DFT results

When V_O near the interface of SiO2 and Si3N4, with SiO2 on top (2.7 Å from interface 1 in a-SiO2, coordinated by 2 Si) is calculated with DFT-HSE06 (remark: one site in one model), the spin-only total magnetic moment of the supercell, charge state -1 is 1 Bohr magnetons, the smallest Si-Si interatomic distance across the vacant site (charge state -1) is 3.30 Å and the highest Hirshfeld atomic spin density, on Si, q = -1 is 0.40 Bohr magnetons.